First-principles data

OH-covered wurtzite CoO(0001) (5.7 bridging OH/nm²) as a model for the native oxide on Co, acetylacetone (enol) adsorbed, 1.40 nm² supercell | r2SCAN+rVV10 | minimum O(molecule)–Co(surface) distance 2.12 angstrom | minimum H(molecule)–O(surface) distance 2.00 angstrom | sum of the Bader net atomic charges over the adsorbed molecule -0.03 e